Calculated properties

harmonic transition-state theory on rev-vdW-DF2 predicts that Mo(NH3)F(ad) → Mo(NH3)(ad) + F(ad) on β-Mo2N(001) (Mo/N-terminated) (remark: this method missed its lab check on barriers; a lower minimum than the products' lies just after the saddle) has a log₁₀(k_−1/s⁻¹), reverse step, per site with θ = 1 for each reacting adsorbate, T = 300 °C of 8.9. DD-PBE0 gives N on O's site in amorphous In-Zn oxide (In:Zn = 1:3) (at an O site originally bonded to Zn at 1.95 Å, Zn at 2.00 Å, Zn at 2.03 Å, In at 2.05 Å) (remark: a learned potential made the glass; not checked against measurements, and a related check on crystals missed; a single hole may be bound too weakly; one site in one model) a donor ionization energy (0/+) of 0.81 eV, an E_CBM - E(-/0) of 1.29 eV, an E(0/+) - E_VBM of 1.87 eV and an acceptor ionization energy (-/0) of 1.38 eV. LAK on r²SCAN geometries predicts that an In atom (bonded to 5 O and 1 H; to 5 O without the defect; 2.17 Å from the defect) at interstitial H (charge -1; as H on metal; nearest metals In at 2.1 Å, In at 2.2 Å, In at 2.2 Å, In at 2.9 Å and Zn at 2.9 Å) in amorphous phase of In-Ga-Zn-O with 5:1:6 cation stoichiometry (remark: such values missed their lab check, which had only other elements; a learned potential made the glass; usually not the lowest form at this charge) has a ¹¹⁵In quadrupole coupling C_Q (eQV_zz/h) of -100 MHz. unimolecular rate theory on r²SCAN-D4//PBE0-D3(BJ) predicts that gaseous PtCl2(CO)2 (10 Pa in 100 Pa of N2) (remark: the same calculation in ωB97M-V missed its lab check on main-group rates) has an upper bound on the total one-step unimolecular decomposition rate constant, as log10(k/s⁻¹), at 100 °C of -8.7, an upper bound on the total one-step unimolecular decomposition rate constant, as log10(k/s⁻¹), at 200 °C of -3.8, an upper bound on the total one-step unimolecular decomposition rate constant, as log10(k/s⁻¹), at 300 °C of -0.8, an upper bound on the total one-step unimolecular decomposition rate constant, as log10(k/s⁻¹), at 400 °C of 1.1 and a temperature for an upper-limit total one-step unimolecular decomposition rate of 0.01 s⁻¹ of 255 °C.